Computed values

| crystal | symmetry | method | remark | result |
|---|---|---|---|---|
| Cs$_2$RbP | Fm$\bar{3}$m, cubic | MACE-MPA-0+D3(BJ) (machine-learned potential) | - | c$_{11}$ 18.18 GPa; c$_{12}$ 18.44 GPa; c$_{44}$ 13.25 GPa |
| In$_2$Pd | R$\bar{3}$m, rhombohedral | DFT-PBEsol | doubtful: the cell is unstable against strain in DFT | c$_{11}$ 77.38 GPa; c$_{12}$ 68.39 GPa; c$_{13}$ 65.12 GPa; c$_{33}$ 139.2 GPa; c$_{44}$ -18.30 GPa |
| SnAu$_2$Mg | P4/mmm, tetragonal | SevenNet-l3i5 (machine-learned potential) | - | c$_{11}$ 91.85 GPa; c$_{12}$ 59.81 GPa; c$_{13}$ 75.60 GPa; c$_{33}$ 90.23 GPa; c$_{44}$ 3.22 GPa |
| B4NPAs2 | P-4m2 | DFT-PBEsol | doubtful: the cell is unstable against strain in DFT | c$_{11}$ 389.0 GPa; c$_{12}$ 37.12 GPa; c$_{13}$ 91.77 GPa; c$_{33}$ 353.3 GPa; c$_{44}$ -401.0 GPa |
| InSn$_3$Au$_2$ | P$\bar{6}$m2, hexagonal | SevenNet-l3i5 (machine-learned potential) | - | c$_{11}$ 37.10 GPa; c$_{12}$ 47.18 GPa; c$_{13}$ 51.62 GPa; c$_{33}$ 68.49 GPa; c$_{44}$ 3.25 GPa |
| Cd$_5$Au | P$\bar{6}$2m, hexagonal | PET-OMat-S (machine-learned potential) | doubtful: it relaxed to a cell whose proportions differ from the given one's by over 8% | c$_{11}$ 91.95 GPa; c$_{12}$ 45.16 GPa; c$_{13}$ 38.27 GPa; c$_{33}$ 48.38 GPa; c$_{44}$ -35.84 GPa |
| HfRhPtSi | I-4m2 | PET-OMat-S (machine-learned potential) | doubtful: the cell is unstable against strain in DFT | c$_{11}$ 197.4 GPa; c$_{12}$ 240.9 GPa; c$_{13}$ 120.1 GPa; c$_{33}$ 320.2 GPa; c$_{44}$ 36.67 GPa |
| ZrTa$_2$Mg | P4mm, tetragonal | PET-MAD-S 1.6 (machine-learned potential) | doubtful: the cell is unstable against strain in DFT | c$_{11}$ 157.9 GPa; c$_{12}$ 26.19 GPa; c$_{13}$ 84.71 GPa; c$_{33}$ 150.2 GPa; c$_{44}$ 39.36 GPa |
| Al$_3$B$_2$N$_4$Sb | R3m, rhombohedral | MACE-MPA-0 (machine-learned potential) | - | c$_{11}$ 324.2 GPa; c$_{12}$ 188.6 GPa; c$_{13}$ 11.70 GPa; c$_{33}$ 104.6 GPa; c$_{44}$ -35.72 GPa |
| InAlRaBr$_6$ | R3, rhombohedral | rVV10 | - | c$_{11}$ 14.83 GPa; c$_{12}$ 7.44 GPa; c$_{13}$ 5.65 GPa; c$_{33}$ 19.58 GPa; c$_{44}$ 3.49 GPa; highest zone-center phonon frequency of the computed cell 355.7 cm⁻¹ |
| Rh2ZnSi2 | P4/mbm | SevenNet-0 (machine-learned potential) | - | c$_{11}$ 133.2 GPa; c$_{12}$ 219.7 GPa; c$_{13}$ 116.8 GPa; c$_{33}$ 225.9 GPa; c$_{44}$ 7.47 GPa |
| ScGa4AlAs6 | P3m1 | PET-OMAD-S (machine-learned potential) | doubtful: the cell is unstable against strain in DFT | c$_{11}$ 100.5 GPa; c$_{12}$ 46.42 GPa; c$_{13}$ 36.55 GPa; c$_{33}$ 126.5 GPa; c$_{44}$ -23.20 GPa |
| PbPdCl$_6$ | R$\bar{3}$m, rhombohedral | DFT-PBEsol | - | c$_{11}$ 6.28 GPa; c$_{12}$ 2.91 GPa; c$_{13}$ 8.45 GPa; c$_{33}$ 62.87 GPa; c$_{44}$ 8.81 GPa |
| HfLaNaO$_4$ | P4/nmm, tetragonal | DFT-PBEsol | doubtful: the cell is unstable against strain in DFT | c$_{11}$ 181.0 GPa; c$_{12}$ 36.82 GPa; c$_{13}$ 93.27 GPa; c$_{33}$ 156.9 GPa; c$_{44}$ -54.22 GPa |
| SnInP | F$\bar{4}$3m, cubic | DFT (LDA) | - | c$_{11}$ 44.20 GPa; c$_{12}$ 56.24 GPa; c$_{44}$ -28.46 GPa |
| IrPbF$_6$ | R$\bar{3}$, rhombohedral | DFT-r2SCAN | - | c$_{11}$ 22.60 GPa; c$_{12}$ 14.35 GPa; c$_{13}$ 15.54 GPa; c$_{33}$ 36.02 GPa; c$_{44}$ 15.69 GPa; largest local spin magnetic moment μ$_{spin}$ 0.603 μB |